## aqueous conversion of [MoO3Cl]⁻ (tetrahedral, singlet) to [MoO2Cl(OH)2]⁻ (trigonal bipyramidal, singlet), balanced by liquid water
LC-ωPBE-D3(BJ)/SMD//B3LYP-D4 with no outer waters results
remark: not checked against measurements
standard Gibbs energy change at 25 °C: 19.0 kJ/mol

## aqueous conversion of [GeCl3(OH)2]⁻ (trigonal bipyramidal, singlet) to [GeCl3(OH)2(H2O)]⁻ (octahedral, singlet), balanced by liquid water
PBE0-D3(BJ)/SMD//B3LYP-D4 with no outer waters results
remark: not checked against measurements
standard Gibbs energy change at 25 °C: 32.4 kJ/mol

## aqueous-phase transformation of the distorted octahedral complex [MoOCl2(H2O)3] into the trigonal bipyramidal complex [MoOCl2(H2O)2] (both singlets), balanced by liquid water
PBE0-D3(BJ)/SMD//B3LYP-D4 with no outer waters results
remark: not checked against measurements
standard Gibbs energy change at 25 °C: -0.3 kJ/mol

## aqueous conversion of [MoF(OH)5]²⁻ (octahedral, triplet) to [MoOF(OH)3]²⁻ (trigonal bipyramidal, singlet), balanced by liquid water
ωB97M-V/SMD//B3LYP-D4 with no outer waters results
remark: not checked against measurements
standard Gibbs energy change at 25 °C: 16.9 kJ/mol

## aqueous conversion of [Ce(SO4)2(OH)(H2O)5]²⁻ (dodecahedral, doublet, ligand bound by 2 sulfuryl O) to [Ce(SO4)2(OH)(H2O)3]²⁻ (pentagonal bipyramidal, doublet, ligand bound by 3 sulfuryl O), balanced by liquid water; ligand, in any protonation state: sulfate
LC-ωPBE-D3(BJ)/SMD//B3LYP-D4 with no outer waters results
remark: not checked against measurements
standard Gibbs energy change at 25 °C: -21.7 kJ/mol

## aqueous conversion of [YF3(H2O)4] (capped octahedral, singlet) to [YF3(H2O)3] (octahedral, singlet), balanced by liquid water
ωB97M-V/SMD//B3LYP-D4 with no outer waters results
remark: not checked against measurements
standard Gibbs energy change at 25 °C: -2.0 kJ/mol

## aqueous conversion of [Co(NH2OH)2(H2O)4]²⁺ (octahedral, quartet, ligand bound by 1 O on N and 1 amine N, protonated at O on N and amine N) to [Co(NH2OH)2(H2O)3]²⁺ (trigonal bipyramidal, quartet, ligand bound by 2 O on N, protonated at amine N ×2), balanced by liquid water; ligand, in any protonation state: hydroxylamine
ωB97M-V/SMD//B3LYP-D4 with no outer waters results
remark: not checked against measurements
standard Gibbs energy change at 25 °C: 26.7 kJ/mol

## the aqueous conversion of [WO3(C2H4NO2)(OH)]²⁻ (distorted octahedral, singlet, ligand bound by 1 amine N and 1 carboxyl O) to [WO2(C2H4NO2)(OH)3]²⁻ (octahedral, singlet, ligand bound by 1 amine N), balanced by liquid water; ligand, in any protonation state: glycinate
PBE0-D3(BJ)/SMD//B3LYP-D4 with no outer waters results
remark: not checked against measurements
standard Gibbs energy change at 25 °C: 22.9 kJ/mol

## aqueous conversion of [B(C3H3O4)(OH)2(H2O)] (tetrahedral, singlet, ligand bound by 1 carboxyl O, protonated at carboxyl O) to [B(C3H3O4)(OH)2] (trigonal planar, singlet, ligand bound by 1 carboxyl O, protonated at carboxyl O), balanced by liquid water; ligand, in any protonation state: malonate
ωB97M-V/SMD//B3LYP-D4 with 12 explicit outer waters and a learned potential's vibrations results
remark: not checked against measurements; unsure by about 10 kJ/mol
standard Gibbs energy change at 25 °C: 15.0 kJ/mol

## aqueous conversion of [Sn(NO3)(H2O)3]⁺ (roughly square pyramidal, singlet, ligand bound by 2 O) to [Sn(NO3)(H2O)2]⁺ (pyramidal, with the ion at the apex, singlet, ligand bound by 2 O), balanced by liquid water; ligand, in any protonation state: nitrate
r2SCAN-D4/SMD//B3LYP-D4 with no outer waters results
remark: not checked against measurements
standard Gibbs energy change at 25 °C: 7.2 kJ/mol

## aqueous conversion of [Hg(NH3)(H2O)5]²⁺ (distorted octahedral, singlet) to [Hg(NH3)(H2O)4]²⁺ (trigonal bipyramidal, singlet), balanced by liquid water
LC-ωPBE-D3(BJ)/SMD//B3LYP-D4 with no outer waters results
remark: not checked against measurements
standard Gibbs energy change at 25 °C: -3.0 kJ/mol

## aqueous conversion of [TiF(OH)(H2O)4]²⁺ (octahedral, singlet) to [TiF(OH)(H2O)5]²⁺ (pentagonal bipyramidal, singlet), balanced by liquid water
ωB97M-V/SMD//B3LYP-D4 with 12 explicit outer waters and a learned potential's vibrations results
remark: not checked against measurements; unsure by about 10 kJ/mol; a structure keeps a stray imaginary mode
standard Gibbs energy change at 25 °C: 26.0 kJ/mol

## aqueous conversion of [NiCl4(H2O)2]²⁻ (octahedral, triplet) to [NiCl4(H2O)]²⁻ (square pyramidal, triplet), balanced by liquid water
ωB97M-V/SMD//B3LYP-D4 with no outer waters results
remark: not checked against measurements; a species may have a lower form
standard Gibbs energy change at 25 °C: -5.0 kJ/mol

## aqueous conversion of [RuF2(OH)3(H2O)]²⁻ (octahedral, doublet) to [RuF2(OH)3]²⁻ (square pyramidal, quartet), balanced by liquid water
r2SCAN-D4/SMD//B3LYP-D4 with no outer waters results
remark: not checked against measurements
standard Gibbs energy change at 25 °C: 23.5 kJ/mol

## aqueous conversion of [TiO(C2H4NO2)(OH)2(H2O)]⁻ (distorted octahedral, singlet, ligand bound by 1 amine N and 1 carboxyl O) to [Ti(C2H4NO2)(OH)4]⁻ (octahedral, singlet, ligand bound by 1 amine N and 1 carboxyl O), balanced by liquid water; ligand, in any protonation state: glycinate
r2SCAN-D4/SMD//B3LYP-D4 with no outer waters results
remark: not checked against measurements
standard Gibbs energy change at 25 °C: -4.5 kJ/mol

## aqueous conversion of [Fe(C6H4O2)(OH)(H2O)3] (octahedral, sextet, ligand bound by 2 phenolic O) to [Fe(C6H5O2)(OH)2(H2O)3] (octahedral, sextet, ligand bound by 1 phenolic O, protonated at phenolic O), balanced by liquid water; ligand, in any protonation state: catecholate
ωB97M-V/SMD//B3LYP-D4 with 12 explicit outer waters and a learned potential's vibrations results
remark: not checked against measurements; unsure by about 10 kJ/mol
standard Gibbs energy change at 25 °C: 25.0 kJ/mol